compound & system & theory & remark & E_f per adsorbate at 0.7 nm⁻² (average, referenced to CH4(g) and H2(g)) [eV] & E_f per adsorbate at 1.5 nm⁻² (average, referenced to CH4(g) and H2(g)) [eV] & E_f per adsorbate at 3.0 nm⁻² (average, referenced to CH4(g) and H2(g)) [eV] & E_f per adsorbate at 3.7 nm⁻² (average, referenced to CH4(g) and H2(g)) [eV] \\
\hline
adlayer of tmm on Ru(10-15) & 1.35 nm² cell, tmm: trimethylenemethane & r2SCAN+rVV10//rev-vdW-DF2 & may be too high, as it was run without spin & 2.10 & 2.18 & 2.40 & 2.80 \\